binary-encounter-Bethe (BEB) theory on G0W0 levels//ωB97X-D3(BJ) predicts that gaseous Zr(OMe)4(OH2) (name: aquatetramethoxozirconium) (remark: not checked against measurements) has a total electron-impact ionization cross section at 70 eV of 27.0 Å², a total electron-impact ionization cross section at 100 eV of 26.9 Å², a total electron-impact ionization cross section at 200 eV of 22.2 Å², a total electron-impact ionization cross section at 500 eV of 13.4 Å² and a total electron-impact ionization cross section at 1000 eV of 8.20 Å².
DFT (PBEsol) gives the band of the C-H stretch of CH bonded to three C (the lower in wavenumber of 2 such; one mode per cell) at the reacting site after the step C-H* + Hf(NMe2)4 → C-Hf(NMe2)3* + HNMe2 on diamond(111), with one H on each top C atom (0.9 nm² cell) (remark: the product may have lower forms) a harmonic wavenumber of 2779 cm-1.
ωB97X-D3(BJ) predicts that the gas-phase TS for protolytic formation of Al(CH$_{3}$)BrCl from Al(CH$_{3}$)$_{2}$Cl and HBr with release of CH$_{4}$ (on the singlet surface) has a Al-C distance (breaking bond) of 2.02 Å, a Al-C Mayer bond order (breaking bond) of 0.86, a H-Br distance (breaking bond) of 1.56 Å, a H-Br Mayer bond order (breaking bond) of 0.65, a Al-Br distance (forming bond) of 2.61 Å and a Al-Br Mayer bond order (forming bond) of 0.46.
DD-PBE0 gives H_i in a-In-W-O (In:W = 5:1) (structure 6, 165 atoms per cell, E$_{F}$ = E$_{C}$, μ = ½E(H$_{2}$)) (remark: a learned potential made the glass; not checked against measurements) a formation energy at the most stable site (charge +1) of -0.69 eV and a formation energy at the most stable site (charge -1, counting only the hydride at -1) of 0.06 eV.
LAK on r2SCAN geometries predicts that an H atom (neighbours Ga at 1.61 Å (which has 3 O); nearest O at 2.71 and 2.76 Å) at an O vacancy holding one H (charge -1; as H on metal; the missing O was bonded to 3 Ga; nearest metals Ga at 1.9 Å, Ga at 2.1 Å, Ga at 2.4 Å, Ga at 2.7 Å and Ga at 3.4 Å) in amorphous InGaO_x (In/Ga = 1/2) (remark: such values missed their lab check, which had only other elements; a learned potential made the glass; it may ionize in a larger cell; metals trap two of the electrons, and in HSE06 such forms are almost never as stable as charge +1) has a quadrupole coupling C_Q of ²H of 0.066 MHz and a field-gradient asymmetry η of 0.12.
ωB97M-V/C-PCM//B3LYP-D4 predicts that Si cluster model Si(SiH$_{3}$)$_{2}$(OH)-H undergoing Si-H oxidation by H$_{2}$SO$_{5}$ in water (3 extra explicit H2O, preassociated etchant at 1 mol/L, multistep oxidation) (remark: this method missed its lab check; the change with temperature is unreliable) has a log10 of the Eyring rate per bond in s⁻¹ (80 °C, 1 mol/L of preassociated etchant) of -6.3 and a log10 of the Eyring rate per bond in s⁻¹ (130 °C, 1 mol/L of preassociated etchant) of -5.0.
ωB97M-V//ωB97X-D3(BJ) predicts that the gas-phase protolysis SiCl2(OCH3)2 + CH3OH → SiCl(OCH3)3 + HCl has a reaction enthalpy at 298 K of -23.2 kJ/mol, a Gibbs energy of reaction at 100 °C and 1 bar of -16.2 kJ/mol, a Gibbs energy of reaction at 200 °C and 1 bar of -13.8 kJ/mol, a Gibbs energy of reaction at 300 °C and 1 bar of -11.5 kJ/mol and a Gibbs energy of reaction at 400 °C and 1 bar of -9.2 kJ/mol.
r2SCAN ΔSCF on r2SCAN+rVV10 geometries gives a Si atom (bonded to H and 3 Cl, and to Al of the surface) of intact adsorbed SiHCl3 on bare (111)-oriented aluminum surface (areal coverage of 0.91 per square nanometer) (remark: not checked against measurements; partly dissociated, with a bond stretched by over 18%; at best metastable, as a reacted form is lower) a core-level Si 2p3/2 binding-energy shift (relative to Si bonded to H and 3 Cl in gaseous SiHCl3, after adding the adsorbate-free surface's work function) of -4.55 eV, an initial-state part of the Si 2p3/2 shift (relative to Si bonded to H and 3 Cl in gaseous SiHCl3, after adding the adsorbate-free surface's work function) of -1.56 eV and a final-state (screening) part of the Si 2p3/2 shift (relative to Si bonded to H and 3 Cl in gaseous SiHCl3, after adding the adsorbate-free surface's work function) of -2.99 eV.